| Compound | Symmetry | Functional | Compression modulus [GPa] | experimental value |
|---|---|---|---|---|
| strontium carbonate | P-62m, No. 189 | r2SCAN meta-GGA | 84 | SrCO3 (strontianite (aragonite type), Pnma): bulk modulus = 59 GPa (single crystal, 298 K, adiabatic, aggregate from single-crystal stiffnesses, Brillouin spectroscopy) |